Computed values

Formula	Space group	Theory	G_H [GPa]	Young's modulus E in the Hill approximation [GPa]	Elastic tensor component C11 [GPa]	Elastic tensor component C12 [GPa]	Elastic tensor component C13 [GPa]	Elastic tensor component C33 [GPa]
SnGeSi4	P3m1	GFN1-xTB (tight binding)	33.61	87.50	119.4	51.27	43.83	145.9